First-principles data

[LDA] BiSbSe3, isolated sheet, +2.25% biaxial strain in its plane: directional harmonic mean hole mass ⟨1/m_h*⟩⁻¹ = 0.746 m0, strain energy per atom = 7.398 meV per atom, average in-plane stress σ_2D (+ tensile, − compressive) = 1.928 N/m
[PBE] MnPTe3, isolated sheet: density of electronic states g(E) within roughly 0.2 eV on either side of the Fermi level = 0.692 states/eV per atom, spin polarization near E_F = -40.97 %, maximum local spin moment = 1.641 Bohr magnetons
[PBEsol] MoS2 (molybdenum disulphide), isolated sheet, -0.8% biaxial strain in its plane: strain energy per atom = 2.275 meV per atom, average in-plane stress σ_2D (+ tensile, − compressive) = -1.431 N/m
[WC] CdCuGeSiO6 in R3: density of electronic states g(E) within roughly 0.2 eV on either side of the Fermi level = 0.302 states/eV per atom, spin polarization near E_F = -98.82 %, maximum local spin moment = 0.570 Bohr magnetons